Calculated properties

r2SCAN+rVV10 run on adsorbate-free amorphous HfO2, top Hf atom (originally bonded to 5 O) carrying 2 HCOO (the surface has 2 H on its O atoms), 1.19 nm² supercell (remark: a state may be metastable; one patch of a glass that a learned potential made) finished: Bader charge of the Hf atom = 2.75 e, total Bader charge of the ligands = -1.49 e, outward displacement of the Hf atom = 0.29 Å, length of the Hf atom's shortest bond to the surface = 1.94 Å, number of the Hf atom's remaining bonds to the surface = 5
r2SCAN+rVV10 run on F-terminated m-HfO2(-111) (18.3 F nm⁻²), top Hf atom (originally bonded to already come out onto the surface, 6.3 Å from its site, and has 6 F) carrying 2 hfac (the surface has 2 F fewer), after surface restructuring, in a cell of 1.31 nm² (remark: crowded by its periodic images; the surface has many rebuilt forms, and lower ones may exist; the surface is metastable, as it has a lower form) finished: Bader charge of the Hf atom = 2.85 e, total Bader charge of the ligands = -1.24 e, outward displacement of the Hf atom = -0.16 Å, length of the Hf atom's shortest bond to the surface = 2.06 Å, number of the Hf atom's remaining bonds to the surface = 3